Computed values

crystal	symmetry	case	functional	remark	formation energy [eV]
LaPdAuSn2	P-1	neutral La vacancy, 30-atom cell, from the pure elements	r2SCAN meta-GGA	-	4.18
Y4As3Te	P63/mmc	neutral As vacancy (site 2 of 2), 48-atom cell, from the pure elements	DFT-LDA	doubtful: it includes the strain energy of another functional's geometry	4.43
Pd2Ni12Ge7	P-6	neutral Pd vacancy (site 1 of 2), 42-atom cell, from the pure elements	vdW-DF3-opt2	doubtful: it includes the strain energy of another functional's geometry	1.15
rhombohedral ordered Mg$_{0.5}$Cd$_{0.5}$S$_{0.75}$Te$_{0.25}$	R3m	neutral vacant cadmium site (site 1 of 2), relative to the pure elements, supercell of 32 atoms	DFT (PBEsol)	-	3.43